Simulation summary

We ran r2SCAN+rVV10 on one N2 molecule in SiO₂ in non-crystalline form (energetically preferred site in one glass model, centered 3.1 Å from the nearest atom of the unperturbed network, closest approach N–O at 3.07 Å, guest at rest) (remark: a learned potential made the glass) and found that its harmonic wavenumber ν̃ of the highest-frequency guest mode in a rigid glass matrix is 2490 1/cm, its harmonic vibrational frequency of the guest's 2nd highest mode with the glass atoms frozen is 120 1/cm, its 3rd highest harmonic vibrational wavenumber of the guest in the rigid glass is 100 1/cm, its 4th highest harmonic vibrational wavenumber of the guest in the rigid glass is 80 1/cm, its 5th highest harmonic vibrational wavenumber of the guest in the rigid glass is 80 1/cm and its 6th highest harmonic vibrational wavenumber of the guest in the rigid glass is 50 1/cm.